DFT results

Crystal; Case; Method; Remark; ¹³⁹La isotropic hyperfine coupling constant [MHz]; Anisotropic ¹³⁹La hyperfine coupling constant b (A∥ = a + 2b) [MHz]
A-lanthanum sesquioxide; substitutional F on the O site (F_O), charge 0, spin 1/2, on the O site with 6 La at a mean 2.73 Å, about C3v symmetry, nucleus: La with 7 O at 2.31 to 2.76 Å, 3.97 Å from the atom with the most spin, mean of 3 alike; r²SCAN on HSE06 geometries; "hardly checked against measurements for such a metal; this charge is never the stable one; the defect's images may have set the spin's place; the orbital term is left out, and may be large; the isotropic part lacks core polarization"; 12.6; 0.21